Simulation summary

Q: What does PET-MAD-S 1.6 (machine-learned potential) give for Si₆CSn₄Ge [P1] (biaxially strained by -0.5% in the (010) plane)?
A: The ΔE vs. the undeformed cell is 0.588 meV per atom and the average in-plane normal stress (+ tensile, − compressive) is -0.806 GPa.

Task: estimate the PBEsol+SOC result for FeI₃ [R3̄].
Answer: largest atomic spin magnetic moment 3.454 Bohr magnetons and maximum magnitude of the site-projected orbital moment 0.149 Bohr magnetons

Q: What does B1WC give for MgGe₃S₂Se₂ [R3̄m]?
A: The calculated bandgap is 0.92 eV.

Task: estimate the r²SCAN result for Ge₃Si₄C₃ [R3m] (pressurized to 6 GPa).
Answer: change in cell volume -4.762 %

Q: What does HSE give for BaLaNiSbO6 [Cm]?
A: The mean atomic volume is 13.0 Å3/atom.

Task: estimate the HSE result for Rh3ReAs4 [Pm].
Answer: mean atomic volume 15.3 Å3/atom

Q: What does LDA (VWN) give for PdPt4 [C2/m]?
A: The density of states within about 0.2 eV of the Fermi energy is 1.888 states/eV per atom.

Task: estimate the LDA result for ordered MgS₀.₂Se₀.₈ [Immm].
Answer: hole effective mass (harmonic mean over directions) 0.570 m₀

Q: What does PET-MAD-S 1.6 (machine-learned potential) give for Mg₂Au₂Ga [P4/mbm]?
A: The Hill-averaged shear modulus GH is 22.63 GPa, the Hill-averaged Young's modulus is 61.90 GPa, the ΔE relative to Immm is 9.91 meV per atom, the polycrystalline Poisson's ratio ν (Hill average) is 0.368, the longitudinal acoustic velocity (polycrystalline average) is 3.455 km s⁻¹ and the transverse acoustic velocity vT in polycrystalline form is 1.579 km s⁻¹.

Task: estimate the optB88-vdW result for C₂₀H₁₇ClN₂O₄ [P1] (pressurized to 2 GPa) (remark: doubtful).
Answer: electron band mass 5.36 m₀

Q: What does r²SCAN give for VPt₃ [Pmmn]?
A: The density of states within about 0.2 eV of the Fermi energy is 0.822 states/eV per atom, the Hill-averaged shear modulus GH is 83.19 GPa, the Hill-averaged Young's modulus is 226.5 GPa, the ΔE relative to Pm3̄m is 29.65 meV per atom, the polycrystalline Poisson's ratio ν (Hill average) is 0.361 and the longitudinal acoustic velocity (polycrystalline average) is 4.602 km s⁻¹.

Task: estimate the BEEF-vdW result for ZrCrPt₆ [P4/mmm].
Answer: magnetic moment 0.37 μB per atom

Task: estimate the HSE result for a sheet of Sn2SeTe (+1% biaxial strain in its plane).
Answer: ionization potential (IP) 4.62 eV

Q: What does PET-OMat-S (machine-learned potential) give for MgHg₂Be₂Te₅ [I4̄m2]?
A: The Hill-averaged shear modulus GH is 17.76 GPa, the Hill-averaged Young's modulus is 46.59 GPa, the C11 is 66.64 GPa, the C12 is 20.25 GPa, the C13 is 34.60 GPa and the C33 is 60.18 GPa.

Q: What does r²SCAN give for UFe4Si4 [I4/m] (+2.4% biaxial strain in the (001) plane) (remark: not the ground state)?
A: The density of states within about 0.2 eV of the Fermi energy is 0.760 states/eV per atom, the DOS spin polarization near EF is -34.23 % and the largest atomic spin magnetic moment is 2.417 Bohr magnetons.

Task: estimate the rev-vdW-DF2 result for MnSe2 [P-3m1].
Answer: orbital moment of the most magnetic element 0.030 Bohr magnetons